Calculated properties

Within HSE, Cs2LiPO4 (space group Pnma) is found to have a calculated band gap of 6.0 eV.
Within HSE, Ag8C31N24S (space group P1) is found to have a calculated band gap of 2.7 eV.
Within HSE, RbGa3 (space group I-4m2) is found to have a calculated band gap of 0.6 eV.
Ce3PtZrO9 (space group Fmmm) was studied in r²SCAN, where its calculated band gap equals 0.9 eV.
Within HSE, CsZnAlF6 (space group Imma) is found to have a calculated band gap of 7.6 eV.
Within r²SCAN, ScGaO3 (space group P63cm) is found to have a calculated band gap of 3.9 eV.
Bi31MoAs16SeS31 (space group Pm) was studied in HSE, where its calculated band gap equals 0.7 eV.
KNb3O8 (space group P21/m) was studied in HSE, where its calculated band gap equals 4.0 eV. Experimentally, KNb3O8 (Cmcm) has an optical gap of 3.06 eV (solid-state synthesis, photocatalyst powder).